(010)-oriented Ca3 Ni1 Pd1 surface [P2_1/m, monoclinic], film thickness 8.3 Å
functional: optPBE-vdW
remark: doubtful: it includes the strain energy of another functional's geometry
surface formation energy: 0.83 J m⁻²